First-principles data

rutile (titanium(IV) oxide), Cr at the Ti position (Cr_Ti), charge 0, spin 1, about C2 symmetry, nucleus: Ti with 6 O at 1.90 to 2.01 Å, 2.93 Å from the atom with the most spin, mean of 2 alike / r²SCAN on HSE06 geometries (remark: not checked against measurements) / C_Q(⁴⁷Ti): -19.7 MHz
unsupported 4-cation-layer (101) slab cleaved from ferroelectric o-ZrO2 (Pca21), polar axis along c, 3 H2O adsorbed on each surface and 1 H⁺ transferred from the positive to the negative surface per 37 Å² cell / LDA on r²SCAN+rVV10 geometries (remark: not checked against measurements; the bare film is only metastable) / ΔE per cell for H2O uptake by the bare film (ΔE < 0 is favorable): -10.524 eV
clausthalite (lead monoselenide), K at the Pb position (K_Pb) / HSE06 + a hydrogenic model with r²SCAN's band mass (remark: spin-orbit coupling matters here, and is left out; this method missed its lab check) / acceptor ionization energy (−/0): 0.00 eV / (−/0) acceptor level below the conduction band: 0.72 eV
a-Si:H with C_H = 10 at.% (simulation cell: H12Si108), reaction Si-H + H2S → Si-SH + H2 of one molecule with one Si-H bond, single bond picked as typical, 1.5 Å, attacked Si with H/Si neighbour counts 1/3, leaving H with 1 Si neighbours / PBE0-D3(BJ) on r²SCAN+rVV10 geometries (remark: a learned potential made the glass) / computed gamma-point energy gap of the simulation cell before exposure to the molecule: 2.23 eV / computed E_g (supercell, Γ, pre-reaction complex): 2.15 eV / computed supercell bandgap at the Γ point in the transition state: 2.21 eV / computed HOMO–LUMO gap of the product cell at Γ: 2.22 eV
the reaction Ir(MeCp)* → Ir(cyclo[C(CH2)CHCHCHCH])* + H* on Ir(100) / harmonic transition-state theory on r²SCAN+rVV10//rev-vdW-DF2 (remark: the same calculation in rev-vdW-DF2 missed its lab check on barriers; an adsorbate's ring lies on the surface, and has nearly left its metal; the barrier may be too low, as DFT didn't follow the whole path) / lg(k_rev/s⁻¹) at 300 °C, site-normalised, unit coverages: 1.8
second intermediate in Si–O bond cleavage of Si(OSiH3)F2-OSiH3 (SiO2 cluster model) by H3PO4 in water, 4 further explicit waters, etchant at 1 mol/L, associative path; at this point: adduct / B3LYP-D4/C-PCM / internuclear distance of the scissile Si–O bond to the leaving group: 1.864 angstrom
gaseous HfF3(NH2), name: amidotrifluorohafnium / G0W0@ωB97X-D3(BJ)//ωB97X-D3(BJ) (remark: not checked against measurements) / binding energy of occupied level 7 counted down from the HOMO, degenerate levels counted once: 26.7 eV / binding energy of occupied level 8 counted down from the HOMO, degenerate levels counted once: 35.8 eV
isolated Zr adatom on clean β-Mo2N(001) / r²SCAN+rVV10 (remark: this method missed its lab check on barriers; the slab's magnetism may be an artefact) / minimum activation energy for surface diffusion by hopping: 0.786 eV
AlN(0001) with 3/4 ML of F (1 ML = one per top-layer Al atom), Mo atom (bonded to 2 O and 2 Cl, and to F of the surface) of intact adsorbed MoO2Cl2, coverage = 1.00/nm2 / HSE06 ΔSCF on r²SCAN+rVV10 geometries (remark: its lab check passed, but had no case like this; the slab has an unscreened polarization field; the slab's own field lowers the top's lines by roughly 0.55 eV against the substrate's; its calibration, in a metal, may not carry over; a bond of the surface opens; less sure, as electrons probably drifted into a level that the hole pulls down; functionals disagree widely; less sure for a transition metal in a compound) / Mo 3d5/2 core-level binding energy (CLBE, from the surface's pre-adsorption vacuum level, aligned to one measured peak): 240.73 eV
one Ag atom filling a monovacancy 3.0 Å beneath the Mo(100) surface / r²SCAN+rVV10 on rescaled rev-vdW-DF2 geometries (remark: the same calculation in rev-vdW-DF2 missed its lab check on pure metals) / E_sub (Ag replacing Mo, solid Ag and Mo as references): 2.10 eV / seg. energy (ref. like site at depth 4.6 Å, negative favors this site): -0.07 eV
gaseous Ta(OEt)4, name: tetraethoxotantalum / G0W0@ωB97X-D3(BJ)//ωB97X-D3(BJ) (remark: not checked against measurements) / binding energy of occupied level 19 counted down from the HOMO, degenerate levels counted once: 30.3 eV
reaction Ru(dmbd)(CO)3* → Ru(dmbd)(CO)2* + CO* on Al-terminated RuAl(100) precovered with 4.3 C2H5 per nm², 1.61 nm² cell, dmbd: 2,3-dimethylbutadiene / rev-vdW-DF2 (remark: this method missed its lab check on clean surfaces' barriers; the saddle has no imaginary mode on a rigid slab; it binds differently on the clean surface) / change in transition-state energy from the clean surface, with both energies relative to the gas: 1.10 eV
Ga-Zn-O in the amorphous phase (Ga:Zn at. ratio 1:5), Zn atom (bonded to 4 O; 3.46 Å from the defect) at an O vacancy (charge +2; the missing O was bonded to 1 Ga and 3 Zn; nearest metals Zn at 2.3 Å, Zn at 2.4 Å, Zn at 2.5 Å, Ga at 3.1 Å and Zn at 3.4 Å) / HSE06 on r²SCAN geometries (remark: such values missed their lab check; a learned potential made the glass; includes a lasting rearrangement of the glass) / C_Q (e²qQ/h) of ⁶⁷Zn: 33.7 MHz
hafnium diboride (P6/mmm, No. 191), bound O–vacancy pair, with the vacancy on the B site,, O adjacent to 1 B, relative to the vacancy-free host and O2 gas, pure B as reservoir for the removed B / PBEsol on rescaled r²SCAN geometries (remark: not checked against measurements) / E_sol (no ZPE): 1.86 eV / heat of solution with the ZPE correction calculated in r2SCAN: 1.90 eV
amorphous Al2O3 with 7.2 OH per nm², C atom (in C2H5Zn; bonded to 3 H and C) of the adsorbed product of the step O-H* + ZnEt2 → O-ZnEt* + C2H6, coverage 0.90 per nm² / PBEsol ΔSCF on r²SCAN+rVV10 geometries (remark: not checked against measurements; one small patch, and a learned potential made the glass; the surface is metastable, as it has a lower form; the product may have lower forms) / C 1s CLS referenced to C bonded to 3 H and C in the free ZnEt2 molecule: -0.36 eV
4H-carborundum (P63mc, No. 186), C vacancy paired with Mg at the Si position (V_C–Mg_Si), 4H structure, net charge -2, Cs-symmetric geometry / HSE06 at r²SCAN's lattice / average Mg–C bond length over 3 bonds to the defect Mg: 2.121 angstrom
CH on nickel-terminated δ-Ni2Si(100) (axes b < a < c) with a pre-existing silicon coverage of 13.4 atoms per nm², periodic surface cell of 1.05 square nanometres / rev-vdW-DF2 (remark: this method missed its lab check on clean surfaces) / formation energy referenced to gas-phase CH4 and H2: 0.71 eV / ΔΔE_ads vs. clean surface (positive = weaker binding): -0.84 eV
cobalt metal (P63/mmc, No. 194), substrate-free layer, 1.19 nm thick, parallel to the (0001) plane, 6 atomic planes, ordered array of 9.6 Cl adatoms per nm² on the upper surface / RPBE on rescaled PBEsol geometries / DOS(E_F) normalised by the number of atoms in the conductor: 0.842 states/(eV atom)
N diffusion into the Si/Ti-terminated TiSi(210) surface, axes b < c < a, 1.0 N atoms/nm², from its most stable site up to 2.15 Å deep to that 2.15 to 4.3 Å deep / RPBE on rescaled rev-vdW-DF2 geometries (remark: not checked against measurements) / overall energy barrier without zero-point correction: 1.36 eV
the reaction AlI* → Al* + I* on Al/Ir-terminated IrAl(110) precovered with 7.8 Cl per nm², 1.02 nm² cell / RPBE//rev-vdW-DF2 (remark: this method puts whole depositions too far uphill; the layer rearranges into a higher form than its reference, and a lower one may exist; the surface itself rearranges; an adsorbed state may be short-lived) / reaction energy with each species adsorbed separately: 3.91 eV
clean Ge(100)-p(2×2) buckled-dimer surface after addition of 0.8 HCl per nm², recoil ejection of GeCl from the surface, center-of-mass impulse on GeCl along the outward normal, with its Ge atom 2.04 Å below the highest atom and 3 Ge-Ge bonds to the substrate, cell area 1.28 nm², T = 0 K / r²SCAN molecular dynamics (remark: this method missed its lab check on differences between elements' cohesive energies; a weaker kick sends it skimming sideways, and might free it in the end; the threshold for a recoil of one of its atoms alone could be quite different) / threshold recoil energy: 6.54 eV / threshold recoil energy divided by the unrelaxed removal energy: 1.35
In-Ga-O in the amorphous phase (In:Ga at. ratio 1:2), O atom (bonded to 1 In and 2 Ga; 2.63 Å from the defect) at an O vacancy with one H 4.3 Å away (charge +1; as H on metal; the missing O was bonded to 1 In and 2 Ga; the metals nearest to the vacant site are Ga at 1.9 Å, In at 2.0 Å, Ga at 2.3 Å, In at 2.9 Å and Ga at 3.5 Å) / r2SCAN meta-GGA (remark: such values missed their lab check; a learned potential made the glass) / ¹⁷O quadrupolar coupling constant C_Q: 6.58 MHz / quadrupolar asymmetry parameter η_Q: 0.34
amorphous multicomponent oxide with In, Ga and Zn cations in a mole ratio of 4:1:1, O atom (bonded to 3 In; 2.85 Å from the defect) at an O vacancy holding one H (charge -1; as H on metal; the missing O was bonded to 4 In; nearest metals In at 1.6 Å, In at 2.0 Å, In at 2.3 Å, In at 2.7 Å and In at 3.8 Å) / r2SCAN meta-GGA (remark: such values missed their lab check; a learned potential made the glass; it may ionize in a larger cell; metals trap two of the electrons, and in HSE06 such forms are almost never as stable as charge +1) / ¹⁷O quadrupolar coupling constant C_Q: 4.57 MHz / quadrupolar asymmetry parameter η_Q: 0.57
H interstitial near the SiO2/Si(001) interface (model 2), 3.9 Å inside a-SiO2 from interface 1, H coordination number 1 (q = +1) and 1 (q = -1) / HSE06 hybrid DFT (remark: one site in one model; its rebonding leaves an atom further out short of a bond; the defect moves or rebonds away from this site) / net magnetic moment (spin only) in charge state +1: 0.00 μ_B / shortest bond length of the H atom, to H, charge state +1: 0.745 angstrom / IAO charge on the hydrogen atom (q = +1): 0.02 e